Formula & Symmetry & Functional & Result \\
\hline
Zn$_3$Rh$_2$Sr$_4$ & #12 & r2SCAN & Rh–Zn nearest-neighbor distance 2.53 Å; Sr–Rh nearest-neighbor distance 2.91 Å \\
UNa$_2$O$_2$Cl$_4$ & #12 & r2SCAN+rVV10 & U–O nearest-neighbor distance 1.78 Å; Na–O nearest-neighbor distance 2.29 Å; U–Cl nearest-neighbor distance 2.66 Å \\
HfFeBa$_2$O$_6$ & #225 & r2SCAN+U & Fe–O nearest-neighbor distance 1.99 Å; Hf–O nearest-neighbor distance 2.08 Å; Ba–O nearest-neighbor distance 2.88 Å \\
Ag6ClF5 & C2/m & r2SCAN & Ag–F nearest-neighbor distance 2.37 Å; Ag–Cl nearest-neighbor distance 2.65 Å \\
Al$_8$W$_3$ & #12 & r2SCAN & W–Al nearest-neighbor distance 2.56 Å; nearest-neighbour Al–Al distance 2.65 Å \\
Pb5SnBr12 & C2/m & r2SCAN+rVV10 & Sn–Br nearest-neighbor distance 3.00 Å; Pb–Br nearest-neighbor distance 3.04 Å \\
PaBr$_3$Cl & #63 & r2SCAN+rVV10 & Pa–Br nearest-neighbor distance 2.70 Å; Pa–Cl nearest-neighbor distance 2.74 Å \\
ZnRuCoTi & #99 & r2SCAN & Co–Zn nearest-neighbor distance 2.52 Å; Ti–Ru nearest-neighbor distance 2.58 Å \\